Simulation summary

Formula & Symmetry & Case & Functional & Result \\
\hline
Ge3Mn4SiSr2 & Amm2 & - & r2SCAN meta-GGA & cell volume per atom 21 Å3/atom \\
MgNiTb (110) & Cmcm & 10.4 Å thick film & PET-OMat-S (machine-learned potential) & specific surface energy 1.1 J/m^2 \\
AlPdTi (10-10) & P63/mmc & 3.8 Å thick film & r2SCAN+SOC & density of states N(E) averaged over approximately E_F ± 0.2 eV 1.216 states/eV per atom \\
As4GeSnZn2 (100) & I-4 & 14.4 Å thick film & r2SCAN+D3(BJ) & computed E_g^dir 0.783 eV \\